Computed values

Within DFT-PBEsol, orthorhombic InVO4 (ε_biax = +2% in the (001) plane) is found to have a me* of 2.08 mₑ.
Within hybrid DFT (HSE06), ScGaB2O6 in R-3 (on the lattice of LuScB2O6) is found to have a me* of 1.62 mₑ.